Simulation summary

Q: What does optB88-vdW//rev-vdW-DF2 give for the reaction Ru(dmbd)(CO)* → Ru(dmbd)* + CO* on Ru(0001) (dmbd: 2,3-dimethylbutadiene) (remark: the same calculation in rev-vdW-DF2 missed its lab check)?
A: The activation barrier from the adsorbed reactant is 0.19 eV.

Task: estimate the optB88-vdW//rev-vdW-DF2 result for the bond scission of adsorbed CH3CH(CH3)OH that gives CH3CH(CH3)O* and H* on iridium (111) (remark: the same calculation in rev-vdW-DF2 missed its lab check).
Answer: activation barrier from the adsorbed reactant 0.75 eV and energy of the transition state relative to the gas-phase reactant -0.16 eV

Task: estimate the rev-vdW-DF2 result for the bond-breaking step that turns adsorbed AlClI3 into adsorbed AlI3 plus chlorine adatom on Al/Rh-terminated RhAl(110) (remark: this method missed its lab check; only an estimate, as no saddle converged; further bonds break past the saddle).
Answer: activation barrier from the adsorbed reactant 0.48 eV

Q: What does RPBE//rev-vdW-DF2 give for the reaction CH2OH* → HCHO* + H* on Rh(111)?
A: The activation barrier from the adsorbed reactant is 0.79 eV.